Calculated properties

With DFT-r2SCAN, we obtain for In2O6W (P212121) an energy separation between the two highest valence bands of 0.00 eV.